First-principles data

crystal, space group, case, theory, remark, log10 of the fluorine solubility (atoms per host atom) at 100 °C, log10 of the fluorine solubility (atoms per host atom) at 400 °C, log10 of the fluorine solubility (atoms per host atom) at 800 °C
cubic Al, Fm-3m, "F at a vacancy trap site, vacancies in equilibrium, under 1 bar of F2, if no compound forms", RPBE on rescaled r2SCAN geometries, "not checked against measurements; beyond the dilute limit, so only a formal value", 25.2, 12.6, 6.8